Fe4MoTa (F-43m, cubic) by r²SCAN -> Bader volume averaged over Ta sites 14.7 Å^3, Bader volume averaged over Mo sites 16.3 Å^3, Bader volume averaged over Fe sites 12.1 Å^3
Sn3Pt2PdYLa2 (Amm2, orthorhombic) by r²SCAN -> Bader volume averaged over La sites 21.3 Å^3, Bader volume averaged over Y sites 15.8 Å^3, Bader volume averaged over Pd sites 21.5 Å^3, Bader volume averaged over Pt sites 28.1 Å^3, Bader volume averaged over Sn sites 24.4 Å^3
La2Ni4Ge3Sb (P-4m2) by r²SCAN -> Bader volume averaged over La sites 20.9 Å^3, Bader volume averaged over Ni sites 14.8 Å^3, Bader volume averaged over Ge sites 18.7 Å^3, Bader volume averaged over Sb sites 21.6 Å^3
La3SnS6 (Cmc21) by r2SCAN+rVV10 -> Bader volume averaged over La sites 21.2 Å^3, Bader volume averaged over Sn sites 21.6 Å^3, Bader volume averaged over S sites 30.0 Å^3
Ga6Cu5 (Immm, orthorhombic) by r²SCAN -> Bader volume averaged over Cu sites 12.9 Å^3, Bader volume averaged over Ga sites 15.0 Å^3
GaMnRu2 (P4/mmm, tetragonal) by r²SCAN -> Bader volume averaged over Ru sites 16.2 Å^3, Bader volume averaged over Mn sites 9.8 Å^3, Bader volume averaged over Ga sites 11.0 Å^3
Pt2FeZr5 (Pbam, orthorhombic) by r²SCAN -> Bader volume averaged over Zr sites 15.5 Å^3, Bader volume averaged over Fe sites 23.0 Å^3, Bader volume averaged over Pt sites 28.8 Å^3
Fe21Mo2B6 (Fm-3m, cubic) by r²SCAN -> Bader volume averaged over Mo sites 14.6 Å^3, Bader volume averaged over Fe sites 10.6 Å^3, Bader volume averaged over B sites 8.7 Å^3
ReK3F8 (P6_3mc, hexagonal) by r²SCAN -> Bader volume averaged over K sites 19.1 Å^3, Bader volume averaged over Re sites 10.1 Å^3, Bader volume averaged over F sites 14.6 Å^3
Rh3Y2Ca2 (R-3m, rhombohedral) by r²SCAN -> Bader volume averaged over Ca sites 15.9 Å^3, Bader volume averaged over Y sites 15.9 Å^3, Bader volume averaged over Rh sites 32.3 Å^3
P2O3 (P2_1/c, monoclinic) by r2SCAN+rVV10 -> Bader volume averaged over P sites 14.0 Å^3, Bader volume averaged over O sites 15.1 Å^3
Ni5Ga3Si2 (Cmcm) by r²SCAN -> Bader volume averaged over Ni sites 11.6 Å^3, Bader volume averaged over Ga sites 12.9 Å^3, Bader volume averaged over Si sites 12.8 Å^3
InNiY4 (F-43m, cubic) by r²SCAN -> Bader volume averaged over Y sites 21.4 Å^3, Bader volume averaged over Ni sites 32.1 Å^3, Bader volume averaged over In sites 37.0 Å^3
Y5MgGa4 (P4/mmm) by r²SCAN -> Bader volume averaged over Y sites 18.3 Å^3, Bader volume averaged over Mg sites 26.2 Å^3, Bader volume averaged over Ga sites 29.5 Å^3
Ga2Zn3Au8 (Cmmm, orthorhombic) by r²SCAN -> Bader volume averaged over Au sites 21.8 Å^3, Bader volume averaged over Zn sites 11.2 Å^3, Bader volume averaged over Ga sites 11.9 Å^3
La3SbAs (Pnma) by r2SCAN+rVV10 -> Bader volume averaged over La sites 27.3 Å^3, Bader volume averaged over Sb sites 42.3 Å^3, Bader volume averaged over As sites 34.9 Å^3
UAgK2Cl8 (P2/m, monoclinic) by r2SCAN+U -> Bader volume averaged over K sites 22.5 Å^3, Bader volume averaged over Ag sites 26.6 Å^3, Bader volume averaged over U sites 17.4 Å^3, Bader volume averaged over Cl sites 35.6 Å^3
VAg5S4F2 (Amm2, orthorhombic) by r²SCAN -> Bader volume averaged over Ag sites 19.4 Å^3, Bader volume averaged over V sites 9.8 Å^3, Bader volume averaged over S sites 23.7 Å^3, Bader volume averaged over F sites 13.5 Å^3
Cr2Pd2C (R-3m) by r²SCAN -> Bader volume averaged over Cr sites 9.2 Å^3, Bader volume averaged over Pd sites 16.7 Å^3, Bader volume averaged over C sites 9.5 Å^3
Pd7Ca2SrB2 (R-3m, rhombohedral) by r²SCAN -> Bader volume averaged over Sr sites 16.4 Å^3, Bader volume averaged over Ca sites 14.4 Å^3, Bader volume averaged over Pd sites 20.4 Å^3, Bader volume averaged over B sites 7.6 Å^3
C14H26CoO6 (P-1, triclinic) by r2SCAN+rVV10 -> Bader volume averaged over Co sites 9.0 Å^3, Bader volume averaged over H sites 6.1 Å^3, Bader volume averaged over C sites 9.1 Å^3, Bader volume averaged over O sites 14.4 Å^3
TiNa2OS2 (P2_1/c, monoclinic) by r²SCAN -> Bader volume averaged over Na sites 9.5 Å^3, Bader volume averaged over Ti sites 9.4 Å^3, Bader volume averaged over O sites 18.7 Å^3, Bader volume averaged over S sites 37.9 Å^3
CuLuSrS3 (Cmcm, orthorhombic) by r²SCAN -> Bader volume averaged over Sr sites 18.5 Å^3, Bader volume averaged over Lu sites 13.4 Å^3, Bader volume averaged over Cu sites 12.9 Å^3, Bader volume averaged over S sites 27.2 Å^3
AgC4PN4F2 (Pbcm, orthorhombic) by r²SCAN -> Bader volume averaged over Ag sites 22.4 Å^3, Bader volume averaged over C sites 11.2 Å^3, Bader volume averaged over P sites 3.0 Å^3, Bader volume averaged over N sites 22.2 Å^3, Bader volume averaged over F sites 15.7 Å^3